Within ωB97M-V//ωB97X-D3(BJ), gaseous SnF3Cl (name: chlorotrifluorotin) is found to have a Sn 5s share of the extra electron's orbital in the relaxed anion of 40 %, a Cl 3p share of the extra electron's orbital in the relaxed anion of 22 %, a F 2p share of the extra electron's orbital in the relaxed anion of 18 %, a Sn 5p share of the extra electron's orbital in the relaxed anion of 14 % and a root-mean-square radius of the extra electron's orbital in the relaxed anion of 2.0 Å.